Computed values

## gaseous MnO2Cl, name: chlorodioxomanganese
binary-encounter-Bethe (BEB) theory on G0W0 levels//ωB97X-D3(BJ) results
remark: not checked against measurements; a ground state's spin is unsure
electron-impact ionisation rate coefficient for Maxwellian electrons at kT = 2 eV: 1e-16 m³/s
electron-impact ionisation rate coefficient for Maxwellian electrons at kT = 3 eV: 1.1e-15 m³/s
electron-impact ionisation rate coefficient for Maxwellian electrons at kT = 5 eV: 9.1e-15 m³/s
electron-impact ionisation rate coefficient for Maxwellian electrons at kT = 10 eV: 5.5e-14 m³/s

## gaseous CuCp(thf), name: (cyclopentadienyl)(tetrahydrofuran)copper
binary-encounter-Bethe (BEB) theory on G0W0 levels//ωB97X-D3(BJ) results
remark: not checked against measurements
electron-impact ionisation rate coefficient for Maxwellian electrons at kT = 2 eV: 1.4e-15 m³/s
electron-impact ionisation rate coefficient for Maxwellian electrons at kT = 3 eV: 8.1e-15 m³/s
electron-impact ionisation rate coefficient for Maxwellian electrons at kT = 5 eV: 4.3e-14 m³/s
electron-impact ionisation rate coefficient for Maxwellian electrons at kT = 10 eV: 2e-13 m³/s

## gaseous SF3Br, name: bromotrifluorosulfur
binary-encounter-Bethe (BEB) theory on G0W0 levels//ωB97X-D3(BJ) results
remark: not checked against measurements
electron-impact ionisation rate coefficient for Maxwellian electrons at kT = 2 eV: 9.8e-17 m³/s
electron-impact ionisation rate coefficient for Maxwellian electrons at kT = 3 eV: 1.1e-15 m³/s
electron-impact ionisation rate coefficient for Maxwellian electrons at kT = 5 eV: 8.8e-15 m³/s
electron-impact ionisation rate coefficient for Maxwellian electrons at kT = 10 eV: 5.5e-14 m³/s

## gaseous HOCO, name: hydroxyformyl radical
binary-encounter-Bethe (BEB) theory on G0W0 levels//ωB97X-D3(BJ) results
remark: not checked against measurements
electron-impact ionisation rate coefficient for Maxwellian electrons at kT = 2 eV: 5.2e-17 m³/s
electron-impact ionisation rate coefficient for Maxwellian electrons at kT = 3 eV: 5.1e-16 m³/s
electron-impact ionisation rate coefficient for Maxwellian electrons at kT = 5 eV: 4e-15 m³/s
electron-impact ionisation rate coefficient for Maxwellian electrons at kT = 10 eV: 2.6e-14 m³/s

## gaseous NbBr, name: niobium monobromide
binary-encounter-Bethe (BEB) theory on G0W0 levels//ωB97X-D3(BJ) results
remark: not checked against measurements
electron-impact ionisation rate coefficient for Maxwellian electrons at kT = 2 eV: 1.5e-15 m³/s
electron-impact ionisation rate coefficient for Maxwellian electrons at kT = 3 eV: 7.6e-15 m³/s
electron-impact ionisation rate coefficient for Maxwellian electrons at kT = 5 eV: 3.3e-14 m³/s
electron-impact ionisation rate coefficient for Maxwellian electrons at kT = 10 eV: 1.2e-13 m³/s

## gaseous In(OiPr), name: isopropoxoindium
binary-encounter-Bethe (BEB) theory on G0W0 levels//ωB97X-D3(BJ) results
remark: not checked against measurements
electron-impact ionisation rate coefficient for Maxwellian electrons at kT = 2 eV: 5.3e-16 m³/s
electron-impact ionisation rate coefficient for Maxwellian electrons at kT = 3 eV: 3.7e-15 m³/s
electron-impact ionisation rate coefficient for Maxwellian electrons at kT = 5 eV: 2.2e-14 m³/s
electron-impact ionisation rate coefficient for Maxwellian electrons at kT = 10 eV: 1.1e-13 m³/s

## gaseous ZrCl(OH)2, name: chlorodihydroxozirconium
binary-encounter-Bethe (BEB) theory on G0W0 levels//ωB97X-D3(BJ) results
remark: not checked against measurements
electron-impact ionisation rate coefficient for Maxwellian electrons at kT = 2 eV: 6.8e-16 m³/s
electron-impact ionisation rate coefficient for Maxwellian electrons at kT = 3 eV: 4e-15 m³/s
electron-impact ionisation rate coefficient for Maxwellian electrons at kT = 5 eV: 2.1e-14 m³/s
electron-impact ionisation rate coefficient for Maxwellian electrons at kT = 10 eV: 9.5e-14 m³/s

## gaseous PF2Br, name: bromodifluorophosphine
binary-encounter-Bethe (BEB) theory on G0W0 levels//ωB97X-D3(BJ) results
remark: not checked against measurements
electron-impact ionisation rate coefficient for Maxwellian electrons at kT = 2 eV: 1.6e-16 m³/s
electron-impact ionisation rate coefficient for Maxwellian electrons at kT = 3 eV: 1.5e-15 m³/s
electron-impact ionisation rate coefficient for Maxwellian electrons at kT = 5 eV: 1e-14 m³/s
electron-impact ionisation rate coefficient for Maxwellian electrons at kT = 10 eV: 5.7e-14 m³/s

## gaseous PtF(acac), name: (acetylacetonato)fluoroplatinum
binary-encounter-Bethe (BEB) theory on Hartree-Fock orbitals with an ωB97M-V threshold results
remark: not checked against measurements
electron-impact ionisation rate coefficient for Maxwellian electrons at kT = 2 eV: 3.8e-16 m³/s
electron-impact ionisation rate coefficient for Maxwellian electrons at kT = 3 eV: 3e-15 m³/s
electron-impact ionisation rate coefficient for Maxwellian electrons at kT = 5 eV: 2e-14 m³/s
electron-impact ionisation rate coefficient for Maxwellian electrons at kT = 10 eV: 1.1e-13 m³/s

## gaseous AsI3, name: arsenic triiodide
binary-encounter-Bethe (BEB) theory on G0W0 levels//ωB97X-D3(BJ) results
remark: not checked against measurements
electron-impact ionisation rate coefficient for Maxwellian electrons at kT = 2 eV: 1.3e-15 m³/s
electron-impact ionisation rate coefficient for Maxwellian electrons at kT = 3 eV: 8.8e-15 m³/s
electron-impact ionisation rate coefficient for Maxwellian electrons at kT = 5 eV: 4.7e-14 m³/s
electron-impact ionisation rate coefficient for Maxwellian electrons at kT = 10 eV: 2e-13 m³/s

## gaseous SeF, name: selenium monofluoride
binary-encounter-Bethe (BEB) theory on G0W0 levels//ωB97X-D3(BJ) results
remark: not checked against measurements
electron-impact ionisation rate coefficient for Maxwellian electrons at kT = 2 eV: 1.7e-16 m³/s
electron-impact ionisation rate coefficient for Maxwellian electrons at kT = 3 eV: 1.3e-15 m³/s
electron-impact ionisation rate coefficient for Maxwellian electrons at kT = 5 eV: 7.5e-15 m³/s
electron-impact ionisation rate coefficient for Maxwellian electrons at kT = 10 eV: 3.7e-14 m³/s

## gaseous Ti(NCO)(NMe2)3, name: tris(dimethylamido)(isocyanato)titanium
binary-encounter-Bethe (BEB) theory on G0W0 levels//ωB97X-D3(BJ) results
remark: not checked against measurements
electron-impact ionisation rate coefficient for Maxwellian electrons at kT = 2 eV: 1.1e-15 m³/s
electron-impact ionisation rate coefficient for Maxwellian electrons at kT = 3 eV: 7.6e-15 m³/s
electron-impact ionisation rate coefficient for Maxwellian electrons at kT = 5 eV: 4.6e-14 m³/s
electron-impact ionisation rate coefficient for Maxwellian electrons at kT = 10 eV: 2.4e-13 m³/s